Calculations on Y2LiSi2 (space group P4/mbm, #127) (at the lattice parameters of Y2IrSi2) with DFT (PBEsol) yield a resistivity ρ at 300 K of 30.4 μΩ cm. With PBEsol+DMFT, we obtain for Cs2PdH6 (space group Fm-3m) a largest screened d-shell local moment in the paramagnetic phase of 0.000 μB and a maximum equal-time d-shell moment of 0.833 μB. With hybrid DFT (HSE06), we obtain for InAl3P4 (space group Amm2, #38) (pressurized to 3 GPa) an average volume per atom of 21.0 Å^3/atom. Calculations on YAuGa (space group P63mc) (on the lattice of YAuSi) with DFT (r2SCAN) yield a ⟨d_NN⟩ of 2.669 angstrom and an average Ga-site bond length (3 nearest neighbors) of 2.498 angstrom. With hybrid DFT (HSE06), we obtain for TaTiSi (space group Fmmm, #69) a theoretical electronic band gap of 0.00 eV. Calculations on NaTaN2 (space group I-42d, #122) with GW (G0W0@r2SCAN) yield a theoretical electronic band gap of 3.83 eV. Calculations on Ta3Ru4Cu (space group Pmmm, #47) with DFT (LDA) (remark: doubtful: it includes the strain energy of another functional's geometry) yield a ΔH_f of -0.25 eV per atom. With DFT (PBEsol), we obtain for monoclinic CoAs2 a bulk modulus B_0 of 150 GPa. With DFT (PBEsol), we obtain for TaNb3Au2 (space group Amm2, #38) (at the lattice parameters of TaMo3Au2) a theoretical electronic band gap of 0.00 eV. Calculations on Ca2MgS3 (space group P-3m1, #164) with DFT (r2SCAN) yield a ΔH_f of -2.17 eV per atom. With hybrid DFT (HSE06), we obtain for MoCu2 (space group P6/mmm, #191) a DOS near E_F (about ±0.2 eV) of 0.679 states/eV per atom, an average v_F of 3.864 10⁵ m/s, a G_H of 84.38 GPa, a Hill Young's modulus E_H of 220.8 GPa, an elastic stiffness c11 of 313.4 GPa and an elastic stiffness c12 of 132.9 GPa. With HSE06+D3(BJ), we obtain for Ga2SeS (space group R3m) a theoretical electronic band gap of 1.86 eV.